DFT results

| Formula | Space group | Case | Functional | Remark | Energy relative to the Cmm2 order with 50% unlike pairs [meV/atom] |
|---|---|---|---|---|---|
| orthorhombic TaNbW2Si8 | #65 | Cmmm-type order, 50% pairs of dissimilar atoms | LAK | doubtful: it includes the strain energy of another functional's geometry | 2.728 |